Simulation summary

Interstitial Se in Ba2SiSe4 (space group P21/m) (in the growth that favours it most) was studied in r2SCAN+rVV10 with HSE06 band edges, where its E$_{form}$ (E$_F$ at midgap) equals 1.07 eV.
Within r²SCAN, the (112) surface of URhGa5 (space group P4/mmm) (ending in 2 Ga over URhGa) is found to have a vacuum work function of 4.1 eV.
Within r²SCAN, the (010) face of Co$_5$Ga (space group #12) (outermost layer 2 Co, subsurface 2 Co) is found to have a vacuum work function of 4.5 eV.
The (010) face of Cu$_2$GaSe$_2$S (space group #9) (outermost layer GaSeS, subsurface Cu) was studied in r²SCAN, where its vacuum work function equals 5.3 eV.
Sn on In's site in Ba2InNbO6 (space group Fm-3m) (in the growth that favours it most) was studied in r2SCAN with HSE06 band edges, where its defect formation energy at the valence band maximum (q = +1) equals -3.46 eV and its defect formation energy at the valence band maximum (q = -1) equals 5.75 eV.
A random alloy of Pb0.867Cu0.133S (space group Fm-3m) was studied in r2SCAN+rVV10 (remark: The cell didn't keep the structure that is given, since its atoms moved up to 1.4 Å from their sites, so its values are those of a distorted form), where its cell volume per atom equals 25 Å3/atom.
The (101) face of chalcopyrite In$_{0.5}$Al$_{0.5}$As (outermost layer a half layer of As, subsurface In) was studied in r2SCAN+rVV10, where its surface energy per unit area equals 1.0 J/m^2.
Within HSE, a Mg-for-Zn substitution (Mg$_\text{Zn}$) in indium gallium zinc oxide (space group #10) (ordered alloy phase) (remark: shallow levels aren't counted) is found to have a lowest-energy charge state throughout the bandgap of 0 e.
Within HSE, a Pb-on-Zr antisite (Pb$_\text{Zr}$) in ordered PbZr$_{0.8}$Ti$_{0.2}$O$_3$ (space group #8) (2a site at (0.45, 0, 0.11)) is found to have a (0/−2) defect level above the top of the valence band of 2.34 eV and a (0/−2) defect level below the bottom of the conduction band of 1.65 eV.
BaCu(PO$_4$)F (space group #19) was studied in r²SCAN, where its minimum phosphorus–oxygen bond distance d$_{min}$ equals 1.53 Å, its minimum copper–fluorine bond distance d$_{min}$ equals 1.93 Å, its minimum copper–oxygen bond distance d$_{min}$ equals 1.93 Å and its minimum barium–fluorine bond distance d$_{min}$ equals 2.64 Å.
Sm on Ag's site in Ag2ZnSiSe4 (space group I-4) (site 2c at 0 0.5 0.25, in the growth that favours it most) was studied in r2SCAN with HSE06 band edges, where its defect formation energy at the valence band maximum (q = +2) equals 0.22 eV and its defect formation energy at the valence band maximum (q = 0) equals 3.56 eV.
Within r²SCAN, the (11-20) surface of Cu3O2 (space group R-3m) (ending in half a plane of Cu over CuO2) is found to have a shift of the outer Cu atoms toward the vacuum, relative to the slab midplane of -1.51 Å.
The (010) face of Y$_2$MgHfO$_6$ (space group #14) (outermost layer 2 O, subsurface YO) was studied in r²SCAN, where its shift of the outer O atoms toward the vacuum, relative to the slab midplane equals -0.27 Å.
Within r2SCAN+rVV10, the (010) face of AgZnGaSe$_3$ (space group #8) (outermost layer AgZnGaSe$_3$, subsurface AgZnGaSe$_3$) is found to have a surface energy per unit area of 0.4 J/m^2.
The (11$\bar{1}$) face of ordered CdGeAs$_{1.5}$P$_{0.5}$ (space group #5) (outermost layer As, subsurface CdGe, from the bulk band edges) was studied in r2SCAN+rVV10, where its VBM depth below vacuum equals 5.1 eV.
The (112) face of Nb$_2$AuSn (space group #139) (outermost layer Nb$_2$AuSn, subsurface Nb$_2$AuSn) was studied in r²SCAN, where its shift of the outer Nb atoms toward the vacuum, relative to the slab midplane equals -0.13 Å, its shift of the outer Sn atoms toward the vacuum, relative to the slab midplane equals 0.36 Å and its shift of the outer Au atoms toward the vacuum, relative to the slab midplane equals -0.04 Å.
Within r2SCAN with HSE06 band edges, a Si vacancy defect (Vac$_\text{Si}$) in 21R-carborundum (Wyckoff position 3a at (0, 0, 0.62), chemical potentials most favourable to the defect) is found to have a defect formation energy at the valence band maximum (q = +2) of 3.17 eV, a defect formation energy at the valence band maximum (q = +1) of 4.67 eV, a defect formation energy at the valence band maximum (q = 0) of 6.71 eV, a defect formation energy at the valence band maximum (q = -1) of 8.22 eV, a defect formation energy at the valence band maximum (q = -2) of 10.68 eV and a defect formation energy at the valence band maximum (q = -3) of 13.70 eV.
An Y vacancy defect (Vac$_\text{Y}$) in Y$_3$CuGeSe$_7$ (space group #173) (growth conditions most conducive to defect formation) was studied in r2SCAN with HSE06 band edges (remark: further charges may be stable), where its E$_{form}$ (E$_F$ at midgap) equals 1.71 eV.
Within r²SCAN, the (001) face of Zr$_4$Co$_2$In$_4$Sn (space group #10) (outermost layer a half layer of Sn, subsurface ZrIn) is found to have an atom-projected moment m of the Co atoms closest to the surface of 1.06 μB.
An I vacancy defect (Vac$_\text{I}$) in Rb$_3$Tl$_2$I$_5$ (space group #12) (Wyck. 2c, x/a = 0, y/b = 0, z/c = 0.5) was studied in r2SCAN+rVV10 with HSE06 band edges, where its PL FWHM (300 K, hole capture, initial charge 0) equals 0.42 eV.
The Mg-La pair (Mg$_\text{Hf}$–La$_\text{Hf}$) in monoclinic hafnium dioxide was studied in PBE0 (remark: the host may rearrange around La_Hf–Mg_Hf(-1)), where its (−1/−3) defect level above the top of the valence band equals 2.26 eV.
Within r²SCAN, the Si-Si pair (Si$_\text{Hf}$–Si$_\text{Hf}$) in hafnon (hafnium orthosilicate) (remark: some electrons of Si_Hf–Si_Hf(-4) may be the host's own; Si_Hf–Si_Hf(-4) may not be converged) is found to have a metastable (−3/−4) defect level above the top of the valence band of 5.31 eV.
Within r²SCAN, Mn as a dilute alloying solute in La$_9$Ru$_4$In$_5$ (space group #139) (remark: it replaces In) is found to have a ΔH$_{soln}$ (at solute saturation) of 0.73 eV, a solute-induced volume change of -3.8 Å³ per solute atom and a magnetic moment m of the solute of 4.1 μB.
Within r2SCAN+rVV10 with HSE06 band edges, a P-for-S substitution (P$_\text{S}$) in molybdenum(IV) sulfide (space group #194) (growth conditions most conducive to defect formation) (remark: The perfect crystal gains by a distortion that a defect or a carrier set off in another calculation, so it is probably unstable at 0 K, and these numbers are for the undistorted form) is found to have an E$_{form}$ (E$_F$ at midgap) of 0.94 eV.